Computed values

Calculations on CSc4Se2 (space group Cmmm) with r²SCAN yield a maximum ρλ over the transport axes of 36.2 ×10⁻¹⁶ Ω m².

With r²SCAN with spin–orbit coupling, we obtain for Cs3F7Ni (space group P4/mbm) a hole-band spin splitting of 0.00 meV, a valence-band spin-splitting coefficient α of 0.00 eV Å, a spin-splitting energy ΔE (CB) of 0.00 meV and a linear spin-splitting coefficient of the conduction band of 0.00 eV Å.

Calculations on CaSe5Y4 (space group R-3m) with r²SCAN yield an interband part of Im ε(ω) at a photon energy of 3 eV of 1.0 and an interband part of Im ε(ω) at a photon energy of 5 eV of 6.6.

Calculations on CaLaN4 (space group C2) with r²SCAN yield an elastic stiffness C44 of 47.1 GPa, an elastic stiffness C55 of 44.0 GPa, an elastic stiffness C66 of 32.9 GPa, an elastic stiffness C15 of -32.7 GPa, an elastic stiffness C25 of 12.5 GPa and an elastic stiffness C35 of -10.2 GPa.

Calculations on BrCl5Sn3 (space group C2/m) with r²SCAN+rVV10 yield a ΔE_hull of 75 meV per atom, an atomisation energy per atom of 3.13 eV per atom, a crystal density of 3.58 g/cm3 and a formation energy with SOC of -1.073 eV per atom.

Calculations on C8H6Br4 (space group P-1) with r²SCAN+rVV10 yield a formation enthalpy of -0.01 eV per atom.

Calculations on CaNaO4V (space group Cmcm) with r²SCAN shifted to the HSE06 gap yield a direct-transition absorption onset at α = 1 × 10⁴ cm⁻¹ of 5.34 eV, a computed onset energy in excess of the band gap Eg of 0.02 eV, a direct-transition absorption onset at α = 10 × 10⁴ cm⁻¹ of 5.66 eV, an α_dir(589 nm) of 0.00 per μm and a limiting efficiency of a 0.5-micrometre-thick solar cell based on the direct absorption spectrum of 0.0 %.

Calculations on O12TaTi5 (space group C2/m) with r²SCAN+U yield a VBM offset between the two spin channels of 2.42 eV and a CBM offset between the two spin channels of 0.05 eV.